Calculated properties

Calculations on YSc2AlN4 in Cmmm with r2SCAN yield a first-shell Sc bond distance (max.) of 2.274 Å. With r2SCAN, we obtain for Sc2InAlN4 in Cmmm (-1% biaxial strain in the (100) plane) a first-shell Sc bond distance (max.) of 2.217 Å and an out-of-plane strain normal to (100) of 0.491 %. Calculations on SbScSe₃ in P2₁/m (-1% strain applied along the [100] axis) with r2SCAN+D3(BJ) yield a first-shell Sc bond distance (max.) of 2.790 Å and an avg. transverse strain εT of 0.285 %. Calculations on LaScTa2O8 in C2 (-1% biaxial strain in the (100) plane) with r2SCAN yield a first-shell Sc bond distance (max.) of 2.554 Å and an out-of-plane strain normal to (100) of 0.819 %.